We ran HSE06 on a substitutional Mo dopant (Mo_{C}) in carbon (Fd3̄m) (charge +1, spin 1/2, about C2v symmetry, nucleus: C with 3 C at 1.50 to 1.54 Å and 1 Mo at 1.86 Å, 1.86 Å from the atom with the most spin, mean of 2 alike) and found that its isotropic ¹³C hyperfine coupling constant is -13.6 MHz, its ¹³C anisotropic hyperfine parameter b (A∥ = a + 2b) is -0.97 MHz, its Voronoi atomic spin population ρ is 0.013 electrons, its s-orbital spin population in the atom's PAW sphere is -0.002 electrons and its site-projected net spin of p character (PAW sphere) is -0.013 electrons.
When a Sc–Mg defect pair (Sc_{Si}–Mg_{Si}) in 4H-carborundum (4H polytype, charge +1, spin 2, on the hexagonal site of Si and the quasi-cubic site of Si, about Cs symmetry, nucleus: C with 2 Si at 1.82 Å, 1 Mg at 2.09 Å and 1 Sc at 2.16 Å, 3.3 Å from the atom with the most spin) is calculated with DD-PBE0 on HSE06 geometries (remark: the ground state is unsure), the isotropic ¹³C hyperfine coupling constant is 6.85 MHz, the ¹³C anisotropic hyperfine parameter b (A∥ = a + 2b) is 11.4 MHz and the Voronoi atomic spin population ρ is 0.535 electrons.